DFT results

Q: What does PBE+U give for CsTlVO3 (Cmcm)?
A: The lattice constant a is 5.884 Å, the lattice constant b is 15.52 Å and the lattice constant c is 5.494 Å.

Q: What does r²SCAN give for ordered Ge0.5SiSn0.5C (Imm2, No. 44) ((010)-plane biaxial strain: -0.75%)?
A: The lattice constant a is 3.090 Å, the lattice constant b is 11.54 Å, the lattice constant c is 4.936 Å, the density is 5.123 g/cm³, the mean distance to the nearest neighbour is 2.044 Å and the shortest distance from Sn to its first shell of neighbours is 2.401 Å.

Task: estimate the PBE result for AgCuAs2S2 (Pmn21).
Answer: lattice constant a 3.886 Å, lattice constant b 11.88 Å, lattice constant c 5.692 Å, density 4.871 g/cm³, mean distance to the nearest neighbour 2.325 Å and shortest distance from S to its first shell of neighbours 2.251 Å

Q: What does PBE give for SnSi7 (P-43m)?
A: The lattice constant a is 5.616 Å, the density is 2.956 g/cm³, the mean distance to the nearest neighbour is 2.415 Å, the shortest distance from Sn to its first shell of neighbours is 2.547 Å and the longest distance from Sn to its first shell of neighbours is 2.547 Å.